Formula & System & Method & Remark & Only stable charge state within the gap of amorphous InGaZnO$_{4}$ [e] \\
\hline
Hf on Ga's site near the interface of amorphous HfO2 on amorphous InGaZnO4 & 3.3 Å into the amorphous InGaZnO4 from interface 1, at a site bonded to 4 O & TASK & one site in one model; shallow levels aren't counted & 1 \\
regular Ga atom (as a self-trapping site) near the interface of amorphous SiO2 on amorphous InGaZnO4 & a-InGaZnO$_{4}$ side, 5.4 Å from interface 1, site with 4 O nearest neighbors & r2SCAN meta-GGA & one site in one model; shallow levels aren't counted & 0.00 \\